First-principles data

The (110) surface plane of FeB-type TiSi (space group Pnma) was studied in GGA-PBEsol, where its surface energy γ equals 2.1 J/m2.